{"formula": "rubidium thallium iodide (RbTl3I4)", "sg": "Cmmm, no. 65", "xc": "HSE06", "volume [Å³/atom]": 46.5}
{"formula": "BaPdNiAl5 intermetallic", "sg": "Imm2, no. 44", "xc": "r2SCAN", "volume [Å³/atom]": 19.1}
{"formula": "La2Ni4ZnGa3 intermetallic", "sg": "P-4m2, no. 115", "case": "-2.4% uniaxial strain along [110]", "xc": "SCAN+rVV10", "density of states within about 0.2 eV of the Fermi level [states/eV per atom]": 0.768}
{"formula": "CoNiAg2 intermetallic", "sg": "P-6m2, no. 187", "xc": "PBEsol", "remark": "doubtful: two programs disagree under PBEsol", "density of states within about 0.2 eV of the Fermi level [states/eV per atom]": 1.075, "largest spin moment on one atom [μB]": 1.807}
{"formula": "BaHSeBr", "sg": "P63mc, no. 186", "xc": "r2SCAN", "mean electron effective mass [m_e]": 0.77}
{"formula": "Al2Au2Ni2TiZr", "sg": "P3m1, no. 156", "xc": "LDA", "volume [Å³/atom]": 15.2}
{"formula": "C12Cl8N4Se2", "sg": "C2/m, no. 12", "xc": "HSE06+D3(BJ)", "remark": "doubtful: a missing or small moment may come from starting with too little spin, or none", "calculated band gap [eV]": 0.50}
{"formula": "Pt7Co intermetallic", "sg": "I4/mmm, no. 139", "case": "on the lattice of Rh7Co", "xc": "LDA", "net magnetic moment [μB/atom]": 0.00}
{"formula": "Nb4Sn3", "sg": "I4/mmm", "xc": "r2SCAN", "formation energy [eV/atom]": -0.14}
{"formula": "Al2Ga6Se5S3", "sg": "P3m1, no. 156", "case": "-1.5% biaxial strain in the (0001) plane", "xc": "rev-vdW-DF2", "mean electron effective mass [m_e]": 0.68}
{"formula": "Mg5Sn2 intermetallic", "sg": "C2/m, no. 12", "xc": "GAM", "volume [Å³/atom]": 22.9}
{"formula": "gold chloride (AuCl3)", "sg": "P21/c, no. 14", "case": "+0.5% biaxial strain in the (001) plane", "xc": "HSE06+D3", "calculated smallest direct gap [eV]": 2.712}
{"formula": "potassium indium oxide (KInO2)", "sg": "R-3m, no. 166", "xc": "HSE06", "volume [Å³/atom]": 16.9}
{"formula": "Rh2SrSiGe", "sg": "Cm, no. 8", "xc": "MACE-MPA-0 (machine-learned potential)", "shear modulus (Hill average) [GPa]": 47.75, "Young's modulus (Hill average) [GPa]": 118.8, "highest zone-centre vibration of the computed cell [cm⁻¹]": 322.0, "energy relative to the I4mm order [meV/atom]": -3.455, "Poisson's ratio (Hill average)": 0.243, "longitudinal speed of sound in a polycrystal [km/s]": 4.530}
{"formula": "ScPt2Cd", "sg": "P4/mmm", "xc": "r2SCAN", "lattice constant a [Å]": 3.425, "lattice constant c [Å]": 5.927, "density [g/cm³]": 13.07, "mean distance to the nearest neighbour [Å]": 2.833, "shortest distance from Pt to its first shell of neighbours [Å]": 2.827, "longest distance from Pt to its first shell of neighbours [Å]": 3.010}
{"formula": "Ga2Al2Se3S", "sg": "P3m1", "case": "at 4 GPa", "xc": "PBEsol+D3", "calculated band gap [eV]": 0.58}